IrLa<sub>6</sub>S<sub>5</sub> in C2/m | r²SCAN+rVV10 | E<sub>form</sub>: -2.17 eV atom⁻¹
HfPu<sub>3</sub>O<sub>7</sub> in Cmcm | r²SCAN+U | E<sub>form</sub>: -3.67 eV atom⁻¹
Ga<sub>6</sub>MgCa<sub>2</sub> in P-3m1 | r²SCAN | E<sub>form</sub>: -0.39 eV atom⁻¹
Sc<sub>3</sub>Y<sub>2</sub>Sb<sub>2</sub> in C2/m | r²SCAN+rVV10 | E<sub>form</sub>: -0.78 eV atom⁻¹